compound, space group, case, experimental value, method, result
BiSnSbTe₄, -, atomically thin sheet, -, rev-vdW-DF2, cell length a 4.375 Å; average nearest-neighbour interatomic distance 3.092 Å; vertical distance between the top and bottom atoms 11.24 Å
SbGaSe₂Te, -, "atomically thin sheet, parallel bilayer, Se-on-Te stacking", -, PBE+D3(BJ), cell length a 3.918 Å; average nearest-neighbour interatomic distance 2.762 Å; vertical distance between the top and bottom atoms 16.83 Å; center-to-center interlayer distance 10.19 Å
WSeTe, -, "atomically thin sheet, bilayer, 180° twist, Se on top of Te", -, rev-vdW-DF2, cell length a 3.415 Å; average nearest-neighbour interatomic distance 2.615 Å; vertical distance between the top and bottom atoms 10.95 Å; center-to-center interlayer distance 7.436 Å
AlCuPt₂, P4/mmm, -, -, DFT (LDA), cell length a 3.911 Å; unit cell dimension c 3.470 Å; density 15.04 g/cm³; average nearest-neighbour interatomic distance 2.614 Å; mean Pt–neighbor distance (12 nearest neighbors) 2.665 Å
4H-ZnS, -, -, "a = 3.814, c = 12.46 Å (4H); ZnS (phase not stated): density = 4.09 g/cm³ (298 K, CVD)", DFT-PBE, cell length a 3.848 Å; unit cell dimension c 12.60 Å; density 4.006 g/cm³; average nearest-neighbour interatomic distance 2.358 Å; mean S–neighbor distance (4 nearest neighbors) 2.358 Å
SnSi₂Ge₃, Imm2, -, -, DFT-PBEsol, cell length a 4.046 Å; lattice parameter b 12.14 Å; unit cell dimension c 5.743 Å; density 4.624 g/cm³; average nearest-neighbour interatomic distance 2.436 Å; mean Sn–neighbor distance (4 nearest neighbors) 2.617 Å
Cd2Zn2SeTe3, Pmm2, -, -, DFT-PBE, cell length a 4.449 Å; lattice parameter b 8.858 Å; unit cell dimension c 6.319 Å; density 5.449 g/cm³; average nearest-neighbour interatomic distance 2.650 Å; mean Zn–neighbor distance (4 nearest neighbors) 2.652 Å
InS, -, "atomically thin sheet, bilayer, one layer rotated by 180°, S directly above S", -, PBE+D3(BJ), cell length a 3.868 Å; average nearest-neighbour interatomic distance 2.534 Å; vertical distance between the top and bottom atoms 13.99 Å; center-to-center interlayer distance 8.796 Å